{"formula": "Ba₂Tb₂Cu₂Ti₂O₁₁", "sg": "P4/mmm, no. 123", "xc": "r2SCAN shifted to the HSE06 gap", "remark": "4f levels left out", "lowest photon energy with direct absorption coefficient α_dir ≥ 1 μm⁻¹ [eV]": 3.39, "calculated E_onset − Eg [eV]": 0.62, "lowest photon energy with direct absorption coefficient α_dir ≥ 10 μm⁻¹ [eV]": 3.44, "coefficient of direct absorption for 589 nm light [per μm]": 0.00, "ideal solar cell efficiency for a 0.5 μm thick absorber with direct absorption only [%]": 1.4}
{"formula": "HfTi₂Si", "sg": "Cmcm, no. 63", "xc": "DFT (r2SCAN)", "plasma frequency [eV]": 3.26, "root-mean-square Fermi velocity [×10⁵ m/s]": 2.90, "ρ·λ [×10⁻¹⁶ Ω m²]": 13.8, "lowest free-carrier plasma energy [eV]": 1.92, "ωp,max [eV]": 4.19, "resistivity–mean free path product along the best axis [×10⁻¹⁶ Ω m²]": 8.28}
{"formula": "Ag3In3SnS8", "sg": "R-3m", "xc": "DFT (r2SCAN)", "electron effective mass [m₀]": 0.40}
{"formula": "CsCrCl3", "sg": "C2/c", "xc": "r2SCAN+U+rVV10", "mean Cs Bader volume [Å^3]": 36.6, "mean Cr Bader volume [Å^3]": 11.2, "mean Cl Bader volume [Å^3]": 29.7}
{"formula": "Sc₆Ni₅Ru", "sg": "Cmmm, no. 65", "xc": "DFT (r2SCAN)", "bulk elastic modulus [GPa]": 122}
{"formula": "BaMgGe", "sg": "P6₃/mmc, no. 194", "xc": "r2SCAN shifted to the HSE06 gap", "real part of the refractive index at 589 nm with the electric field perpendicular to c": 3.34, "n (E ∥ c, λ = 589 nm)": 3.03}
{"formula": "C₁₀H₁₀CdCl₄N₂", "sg": "C2/c, no. 15", "xc": "r2SCAN+rVV10", "electron effective mass in a direction tilted 19 degrees from the c axis [m₀]": 7.8, "electron eff. mass (19° off the (100) normal) [m₀]": 20, "electron mass parallel to the b-axis [m₀]": 22}
{"formula": "BaPd₅Ge₃", "sg": "Cmcm, no. 63", "xc": "DFT (r2SCAN)", "perceptual lightness L*": 79, "CIE a*": 0.00, "CIELAB b* (+ yellow, − blue)": 5, "CIE 1976 a,b chroma": 5}
{"formula": "CoRuZnGe", "sg": "F-43m", "xc": "DFT (r2SCAN)", "Co 3d PDOS per atom integrated over occupied states": 8.0, "centroid of the occupied Co 3d PDOS (EF = 0) [eV]": -1.79, "Ru 4d PDOS per atom integrated over occupied states": 7.8, "centroid of the occupied Ru 4d PDOS (EF = 0) [eV]": -2.54, "Zn 3d PDOS per atom integrated over occupied states": 9.9, "centroid of the occupied Zn 3d PDOS (EF = 0) [eV]": -7.61}
{"formula": "Ba₃YZr₂O₉", "sg": "P3̄m1, no. 164", "xc": "DFT (r2SCAN)", "mean Ba Bader volume [Å^3]": 23.7, "mean Y Bader volume [Å^3]": 11.7, "mean Zr Bader volume [Å^3]": 9.8, "mean O Bader volume [Å^3]": 14.7}
{"formula": "Li₂Pb₉(P₄O₁₃)₂(P₂O₇)₂", "sg": "P1̄, no. 2", "xc": "DFT (r2SCAN)", "E_hull [meV atom⁻¹]": 3, "cohesive energy Ec [eV atom⁻¹]": 5.10, "mass density [g/cm3]": 5.58, "ΔHf (incl. SOC) [eV atom⁻¹]": -2.143}
{"formula": "Cs2Rb3InCl6", "sg": "C2/m", "xc": "r2SCAN with spin–orbit coupling", "r2SCAN gap with SOC [eV]": 3.82}